Calculations on F2 Nb1 O1 in P4/mmm, No. 123 with DFT (PBEsol) yield a DOS within ~0.4 eV of E_F of 0.459 states/eV per atom.
With DFT (r2SCAN), we obtain for Ca8 Ni3 Pb1 in Pm, No. 6 (at the lattice parameters of Ca8CuNi3) a DOS within ~0.4 eV of E_F of 0.829 states/eV per atom.